{"compound": "Al₂O₃/As-terminated In₀.₅Ga₀.₅As(001)", "system": "regular As-As bond with added 2 H (charge 0; 1.2 Å into the In0.5Ga0.5As from the interface; nearest its centre are As at 1.2 Å, H at 1.4 Å and In at 2.5 Å) in a stack", "method": "PBEsol on HSE06 geometries", "remark": "atoms' shifts narrowly missed their lab check; one small model of the interface; the alloy is an ordered stand-in; atoms move off their sites", "initial-state As 3d binding-energy shift caused by the defect (one atom 1.2 Å from the defect's centre) [eV]": -0.21, "initial-state In 3d binding-energy shift caused by the defect (one atom 2.5 Å from the defect's centre) [eV]": 0.14, "initial-state As 3d binding-energy shift caused by the defect (one atom 2.6 Å from the defect's centre) [eV]": -0.06, "initial-state Ga 2p binding-energy shift caused by the defect (one atom 2.7 Å from the defect's centre) [eV]": 0.09, "initial-state O 1s binding-energy shift caused by the defect (one atom 3.0 Å from the defect's centre) [eV]": 0.03, "initial-state Al 2p binding-energy shift caused by the defect (one atom 3.2 Å from the defect's centre) [eV]": 0.07}